Computed values

With r2SCAN+U, we obtain for V4Rb3CsF12 (No. 194) a volume of 16.4 Å³ per atom.

Calculations on NaLiCaMo6Se8 (P1) with r²SCAN yield a volume of 21.3 Å³ per atom.

With r²SCAN, we obtain for CsHf2Zr2N5 (R-3m) a volume of 14.0 Å³ per atom.

Calculations on ZnCdHgMgTe4 (No. 82) with HSE06+D3 yield a volume of 31.5 Å³ per atom.